Calculated properties

HSE06 gives interstitial hydrogen near the interface between amorphous Al2O3 and the underlying amorphous InGa3Zn2O8 (depth of 0.6 Å in amorphous InGa3Zn2O8 from interface 1, 1 O neighbor(s) in charge state +1, 1 Ga and 1 Zn neighbor(s) in charge state -1) (remark: one site in one model; the H stays a proton, with its electrons on the stack's own atoms; not converged with the cell's size; its depth differs with its charge; this method missed its lab check) an effective correlation energy U for defect charge q = 0 of -2.85 eV. PBEsol + Kubo-Greenwood gives randomly distributed O interstitials in Ta (Im-3m, no. 229) (concentration of 6.0 per 100 host sites, no thermal vibrations, isotropic average) (remark: not checked against measurements) a residual (zero-temperature) resistivity of 28.6 micro-ohm cm and a concentration-normalised residual resistivity of the defects of 4.8 μΩ cm per % of sites. scalar-relativistic LDA predicts that an isolated pair of neutral Mo and Pb atoms (lowest electronic state found, spin-unrestricted) (remark: unlike r2SCAN's) has a number of unpaired electrons (nα − nβ) at r = 1.4 Å of 0.00. RPBE//rev-vdW-DF2 predicts that NO on Al-terminated RuAl(100) (remark: the same calculation in rev-vdW-DF2 missed its lab check on binding energies) has a Gibbs adsorption energy within the harmonic approximation at 200 °C and 10 Pa of -1.25 eV, a Gibbs adsorption energy within the harmonic approximation at 300 °C and 10 Pa of -0.99 eV and a Gibbs adsorption energy within the harmonic approximation at 400 °C and 10 Pa of -0.74 eV. rev-vdW-DF2 gives CCHCHCHCHC on Si-terminated Mo3Si(110) a minimum adsorbate–surface C–Si distance of 1.87 angstrom, a minimum adsorbate–surface C–Mo distance of 2.14 angstrom and a longest C–C bond in the adsorbed species of 1.53 angstrom. transition-state theory on r²SCAN+rVV10 with RPBE's prefactor predicts that a single Ru adatom on the Co(0001) surface alloy with 25 at.% In in the outermost layer (remark: not checked against measurements; the adatom is metastable, as it's lower once it enters or rearranges the surface; the added element's arrangement is assumed; the prefactor is assumed, and may be tenfold off) has a rate constant kex(25 °C) per path for exchange with a surface atom of 4.7e-15 s⁻¹, a rate constant kex(100 °C) per path for exchange with a surface atom of 1.1e-09 s⁻¹, a rate constant kex(250 °C) per path for exchange with a surface atom of 0.0015 s⁻¹ and a rate constant kex(400 °C) per path for exchange with a surface atom of 3.7 s⁻¹. HSE06 gives a peroxy linkage formed by self-trapped holes (charge state +2) in an amorphous oxide of Ga and Zn in the atomic ratio 5:1 (on atoms within a few Å of an O site at the top of the valence band, originally bonded to Zn at 1.89 Å, Ga at 1.90 Å, Zn at 1.95 Å) (remark: a learned potential made the glass; not checked against measurements, and a related check on crystals missed; a single hole may be bound too weakly; one site in one model) a U_eff of -0.67 eV. PBE0-D3(BJ)//ωB97X-D3(BJ) predicts that the vapor-phase elimination of atomic Cl from CoOCl2 to give CoOCl (remark: not checked against measurements; the double hybrid and the other functionals disagree) has a bond cleavage energy at 0 K of 1.76 eV. ωB97M-V//ωB97X-D3(BJ) predicts that the breakup of the free negative ion MgI2⁻ into MgI and I⁻ fragments (remark: not checked against measurements) has a dissociation energy D_0 of 1.66 eV. r²SCAN+rVV10//rev-vdW-DF2 gives SiC(ads) → C(ads) + Si(ads) on Rh(211) (remark: not checked against measurements; the slab's lower magnetic state isn't used) a reaction energy for separately adsorbed reactants and products of -1.10 eV. r²SCAN+rVV10//rev-vdW-DF2 predicts that the reaction acac* → CH3C(CH)O* + CH3CO* on Al/Rh-terminated RhAl(110) (acac: acetylacetonate) (remark: the same calculation in rev-vdW-DF2 missed its lab check) has an intrinsic activation energy of the surface step, from the adsorbed reactant of 0.63 eV. r²SCAN+rVV10 predicts that a neutral Sn atom on Si's site in (110)-oriented Si surface capped with H atoms (1.25 nm² surface cell) (remark: its k-points omit Γ, so the gap may be too wide) has a highest occupied level of the slab (with Sn in the sixth atomic layer, relative to vacuum) of -4.99 eV and a lowest unoccupied level of the slab (with Sn in the sixth atomic layer, relative to vacuum) of -3.51 eV. r²SCAN with HSE06 band edges predicts that a N substitutional on O in ZnInGaO4 (R3m, no. 160) (site 3a, first shell 3 × Ga at 1.91 Å on average, in the dopant's best-case growth limit, with N at -1.03 eV and O at -3.07 eV versus their elemental reference phases) (remark: not converged with the cell's size; not checked against measurements) has an E_form at the VBM (q = +1) of 1.66 eV. r2SCAN predicts that the complex formed by a Cl substitutional on O and the H interstitial in baddeleyite (ZrO2) (charge 0, at a 3-fold site of O, C1 symmetry, local vibrational mode: the 2nd highest of 3) has a harmonic vibrational frequency of 1114 cm⁻¹ and a vibrational wavenumber in the harmonic approximation using a cell with 72 sites and a single k point of 1124 cm⁻¹. optB88-vdW//r²SCAN+rVV10 predicts that the reaction O-[C5H13O2Si]* + MoCl5 → O-MoCl4* + [C5H13O2Si]Cl at a full inhibitor layer of trimethoxy(propyl)silane (bound by Si(nPr)(OMe)3 + H* → SiC5H13O2* + CH4O; 2.8 per nm²), less one molecule per cell, on a-SiO2 with an OH site density of 4.1 sites/nm² (1.45 nm² surface unit cell) (remark: not checked against measurements; one patch of a glass that a learned potential made; the slab has a lower form) has an apparent barrier (transition state vs. separated reactants) of 1.05 eV, an ETS − EIS, with the adsorbed state as initial state (IS) of 2.39 eV, a ΔE_rxn (separated reactants → adsorbed products) of -0.50 eV and an overall reaction energy, separated reactants to separated products of 0.35 eV. r2SCAN predicts that VAl3 (I4/mmm) (D022 structure) has a Bader charge of V (on the site beside 12 Al) of -0.06 e and a Bader charge of Al (on the site beside 4 V and 8 Al) of 0.14 e. rev-vdW-DF2 predicts that the CH3CHC/TiSi2(021) adsorption system (C49 phase, Si outermost layer, axes ordered a < c < b) has a net adsorbate charge (Bader partitioning of the electron density) of -2.10 e, a work function change upon adsorption at one adsorbate per 1.36 nm² of -0.26 eV and a highest harmonic wavenumber of the adsorbate of 3005 cm⁻¹. r²SCAN+rVV10//rev-vdW-DF2 gives the cyclo[C(CH2CH3)CH2CH2CH2CH] surface species on nickel (111) (remark: the same calculation in rev-vdW-DF2 missed its lab check) an adsorption energy E_ads (negative = bound) of -1.32 eV and a ΔE_form (ref. CH4(g) and H2(g)) of 5.33 eV. rev-vdW-DF2 gives O3* → O2* + O* on ethylbenzene-precovered Ru(0001) (1.3 molecules/nm²) (1.59 nm² cell, PhEt: ethylbenzene) (remark: this method missed its lab check on clean surfaces' barriers; an adsorbed state may be short-lived; no saddle, as the path falls straight to the products; a reactant or product has no intact minimum) a proposed-path E_max relative to infinitely separated product adsorbates of 3.10 eV. HSE06 (relaxed in HSE06) gives interstitial H in amorphous In-Ga-Zn oxide (In:Ga:Zn = 3:1:2) (mean over sites) (remark: a learned potential made the glass; probably too shallow; leaves out levels buried in the valence band, so may be too shallow) an EKS − E_CBM for the occupied H level, q = -1 of -1.88 eV. LDA predicts that the rutile polymorph of TiO2 ((110) film clamped to the lattice of SnO2, space group Ima2, the ideal rutile cell's axes a ≤ b) (remark: not checked against measurements; the cell is polar, so this may be a frozen ferroelectric's response; undoped rutile TiO2 comes out much too soft) has an ionic polarization calculated from formal charges of 57.4 μC/cm². r²SCAN on r²SCAN+rVV10 geometries gives a C atom (bonded to 3 H and C; C-C 1.49 Å) of intact adsorbed acetone on clean α-Al2O3(0001) slab (at a coverage of 0.73/nm²) a ground-state QTAIM charge of C of 0.03 e. r²SCAN+rVV10 gives the reaction [C6H6N]* + HfCp2Cl2 → Cl* + [C6H6N]Hf(C5H5)2Cl (HfCp2Cl2 = dichlorobis(cyclopentadienyl)hafnium) at a full inhibitor layer of aniline (bound by aniline → C6H6N* + ½ H2; 5.4 per nm²) on clean Cu(111) (1.48 nm² surface unit cell) (remark: a surface atom is drawn up, over an unknown barrier; an inhibitor lifts off the surface, over an unknown barrier; an unconfirmed saddle) a reacting Hf–N bond distance at the saddle point of 3.04 angstrom, a reacting Hf–Cl bond distance at the saddle point of 2.53 angstrom, a reacting Cl–Cu bond distance at the saddle point of 2.37 angstrom and a reacting N–Cu bond distance at the saddle point of 1.92 angstrom. HSE06-D3(BJ)//r²SCAN+rVV10 gives the reaction La* + 3 F* + CH3COOH(g) → La vacancy + LaF2(CH3COO)(g) + HF(g) at a top La atom (originally bonded to 9 F) on LaF3(0001) slab (surface unit cell of 1.33 nm²) (remark: r2SCAN+rVV10 missed its lab check on which materials etch) an overall reaction energy per removed atom of 5.63 eV.